DFT results

Ni$_5$Pt$_2$Fe$_5$ (C2/m, #12) by GGA-PBEsol -> lattice constant a 10.89 Å, lattice constant b 3.624 Å, lattice constant c 7.951 Å, density 11.45 g/cm³, mean distance to the nearest neighbour 2.470 Å, β of the conventional cell 117.1 °
Ca2MnPd9 (P4/mmm) by r²SCAN -> lattice constant a 4.040 Å, lattice constant c 12.02 Å
Zn$_4$PdHf (P6/mmm, #191) by r²SCAN -> lattice constant a 4.277 Å, lattice constant c 5.741 Å
As$_2$SSe$_2$ (C2/m, #12), antimony substituting for selenium (Sb$_\text{Se}$) (3-fold site), 1/12 substitution by r²SCAN+D3(BJ) -> lattice constant a 13.82 Å, lattice constant b 3.664 Å, lattice constant c 9.461 Å, mean distance from the doped site to its 3 nearest neighbours 2.726 Å, change in volume per atom 0.690 %
Fe2Pd6Au (Fmmm) by r²SCAN -> lattice constant a 3.929 Å, lattice constant b 11.44 Å, lattice constant c 11.80 Å, density 11.87 g/cm³, mean distance to the nearest neighbour 2.668 Å, shortest distance between two atoms 2.638 Å
MnRbFrF$_5$ (Pmmm, #47), iron substituting for manganese (Fe$_\text{Mn}$), 1/4 substitution by HSE -> lattice constant a 4.183 Å, lattice constant b 6.139 Å, lattice constant c 6.731 Å, mean distance from the doped site to its 4 nearest neighbours 1.925 Å, change in volume per atom 0.336 %
Pb$_2$AsI (R3m, #160), phosphorus substituting for arsenic (P$_\text{As}$), 1/7 substitution by r²SCAN -> lattice constant a 4.363 Å, lattice constant c 24.54 Å, mean distance from the doped site to its 6 nearest neighbours 2.921 Å, change in volume per atom -0.638 %
Ga$_2$IrRuSr (I-4m2, #119) by r²SCAN -> lattice constant a 4.292 Å, lattice constant c 10.41 Å, density 9.007 g/cm³, mean distance to the nearest neighbour 2.643 Å, shortest distance between two atoms 2.471 Å
SnCo$_2$Mn (Fm-3m, #225) by GGA-PBEsol -> lattice constant a 5.901 Å, density 9.425 g/cm³, mean distance to the nearest neighbour 2.555 Å, mean distance from Sn to its 8 nearest neighbours 2.555 Å [measured: a = 6.003 Å (Cu2MnAl type)]
NbOCl$_2$Br (C2, #5), selenium substituting for bromine (Se$_\text{Br}$), 1/6 substitution by r²SCAN+D3(BJ) -> lattice constant a 12.72 Å, lattice constant b 3.889 Å, lattice constant c 11.02 Å, mean distance from the doped site to its nearest neighbour 2.462 Å, change in volume per atom 0.159 %
1T-NbS$_2$, silicon substituting for sulfur (Si$_\text{S}$), 2.78% Si substitution by r²SCAN+D3(BJ) -> lattice constant a 3.371 Å, lattice constant c 5.799 Å, mean distance from the doped site to its 3 nearest neighbours 2.571 Å, change in volume per atom -1.333 %
RuCo2AlC (P4/mmm), Ge substituting for C, 16.7% Ge by GGA-PBEsol -> lattice constant a 3.719 Å, lattice constant c 3.984 Å, mean distance from the doped site to its 6 nearest neighbours 2.387 Å, change in volume per atom 1.552 %
SiC (P3m1, #156), iridium substituting for silicon (Ir$_\text{Si}$) (site 5 of 5), 1/20 substitution by r²SCAN -> lattice constant a 3.093 Å, lattice constant c 12.66 Å, mean distance from the doped site to its 4 nearest neighbours 2.009 Å, change in volume per atom 1.567 %
AlInS$_3$, selenium substituting for sulfur (Se$_\text{S}$) (site 1 of 3) in a sheet, 1/24 substitution by r²SCAN -> lattice constant a 3.773 Å, lattice constant b 6.187 Å, height between the outermost atoms 7.140 Å, mean distance from the doped site to its nearest neighbour 2.352 Å, change in area per atom 0.479 %
LuSbI6 (C2), Br substituting for I (site 3 of 3), 1 in 24 by r²SCAN+D3(BJ) -> lattice constant a 7.441 Å, lattice constant b 12.89 Å, lattice constant c 7.376 Å, mean distance from the doped site to its 2 nearest neighbours 2.812 Å, change in volume per atom -0.543 %
Nb$_3$Si$_5$C$_8$ (P3m1, #156) by r²SCAN -> lattice constant a 3.184 Å, lattice constant c 21.59 Å
zircon-type VBiO$_4$, scandium substituting for bismuth (Sc$_\text{Bi}$), 1/6 substitution by r²SCAN -> lattice constant a 7.242 Å, lattice constant c 6.387 Å, mean distance from the doped site to its 8 nearest neighbours 2.313 Å, change in volume per atom -2.842 %
InNi$_2$IrB (P2/m, #10) by GGA-PBEsol -> lattice constant a 3.929 Å, lattice constant b 3.930 Å, lattice constant c 4.044 Å
A15 V$_3$Ge, chromium substituting for germanium (Cr$_\text{Ge}$), 25% Cr substitution by r²SCAN -> lattice constant a 4.718 Å, mean distance from the doped site to its 12 nearest neighbours 2.617 Å, change in volume per atom -1.117 %
Hf5Te4 (I4/m) by GGA-PBEsol -> lattice constant a 10.62 Å, lattice constant c 3.726 Å
PtRh$_2$V (Ama2, #40) by r²SCAN -> lattice constant a 4.316 Å, lattice constant b 9.431 Å, lattice constant c 5.422 Å, density 13.60 g/cm³, mean distance to the nearest neighbour 2.658 Å, shortest distance between two atoms 2.652 Å
ZnAgPd$_3$ (C2/m, #12) by r²SCAN -> lattice constant a 14.82 Å, lattice constant b 2.889 Å, lattice constant c 7.233 Å, density 10.90 g/cm³, mean distance to the nearest neighbour 2.623 Å, β of the conventional cell 104.2 °
Al$_5$Mo (R-3c, #167), vanadium substituting for molybdenum, 1/8 substitution by r²SCAN -> lattice constant a 4.900 Å, lattice constant c 26.19 Å, mean distance from the doped site to its 12 nearest neighbours 2.754 Å, change in volume per atom -0.197 %
L12 Pd$_3$Fe by r²SCAN -> lattice constant a 3.861 Å [measured: a = 3.848 Å (L1_2)]